Task: estimate the vdW-DF3-opt2 result for TiNb12Al3 (space group Pmmm).
Answer: density of states within about 0.4 eV of the Fermi energy 1.153 states/eV per atom

Task: estimate the vdW-DF3-opt1 result for the YAgS2 (11-20) surface (space group P3m1, trigonal) (4.0 Å slab).
Answer: E_vac − E_VBM 5.75 eV

Q: What does HISS give for the CoCu3 (010) surface (space group C2/m, monoclinic) (4.9 Å slab)?
A: The magnetic moment per atom is 0.50 μB per atom.

Task: estimate the BEEF-vdW result for the RuPt (110) surface (space group P4/nmm, tetragonal) (5.7 Å slab) (remark: doubtful: it includes the strain energy of another functional's geometry).
Answer: surface energy 2.42 J m⁻²

Q: What does HSE12s give for the Al_i^{0} defect in SrMg2Au4Al (space group R-3m, rhombohedral) (32-atom supercell)?
A: The density of states within about 0.4 eV of the Fermi energy is 0.300 states/eV per atom.

Q: What does DFT-PBEsol give for the LaAg2Zn (10-10) surface (space group R-3m, rhombohedral) (7.9 Å slab) (remark: doubtful: the cells may differ in a second way, such as a distortion that only some of them made, so their differences needn't come from the stated change)?
A: The surface energy is 0.93 J m⁻².

Q: What does r2SCAN+rVV10 give for the (100) surface of BaNiGa3 (space group I4mm) (8.8 Å film) (remark: doubtful: it includes the strain energy of another functional's geometry)?
A: The surface energy is 0.98 J m⁻².

Task: estimate the DFT-PBEsol result for the Li2MgZnN2 (11-20) surface (space group R3m, rhombohedral) (6.9 Å slab).
Answer: E_vac − E_VBM 3.23 eV

Q: What does DFT (r2SCAN) give for the PdIn (100) surface (space group C2/m, monoclinic) (17.7 Å slab)?
A: The workfunction is 4.23 eV.

Task: estimate the DFT (r2SCAN) result for YSc5C2 (space group C2/m, monoclinic).
Answer: bulk modulus 71 GPa

Q: What does DFT-PBEsol give for the V_Hf^{0} defect (8-fold site) in Hf5Ga3 (space group P63/mcm, hexagonal) (32-atom supercell)?
A: The density of states within about 0.4 eV of the Fermi energy is 0.801 states/eV per atom.

Q: What does hybrid DFT (HSE06) give for the (10-11) surface of Sr2P (space group R-3m) (11.2 Å film)?
A: The density of states within about 0.2 eV of the Fermi energy is 0.363 states/eV per atom.

Task: estimate the DFT-PBEsol result for the Pd_Pt defect (site 1 of 2) in FePt3 (space group P4/mmm, tetragonal) (1-in-24 replacement).
Answer: density of states within about 0.4 eV of the Fermi energy 0.930 states/eV per atom, cell spin magnetic moment 0.000 μB and largest atomic spin magnetic moment 3.308 μB

Task: estimate the WC result for the Fe_Ru defect in RuSn2 (space group I4/mcm, tetragonal) (25% Fe doping).
Answer: density of states within about 0.4 eV of the Fermi energy 0.676 states/eV per atom, spin polarization near the Fermi level -19.84 %, cell spin magnetic moment 2.222 μB and largest atomic spin magnetic moment 2.055 μB

Task: estimate the DFT (r2SCAN) result for Pt2Co4Ni3IrAl10 (space group Cm, monoclinic) (remark: doubtful: the reference from which the result counts may be unsound).
Answer: mixing enthalpy with respect to R3m PtCo2Ni2Al5 and R3m PtCo2Ir2Al5 -5.078 meV per atom

Task: estimate the DFT (LDA) result for SbAsP6 (space group R3, rhombohedral).
Answer: cell volume per atom 20.1 Å³/atom